HSE06+D3 run on PbBiTe2I (P21/m) finished: atomic volume = 35 Å³ per atom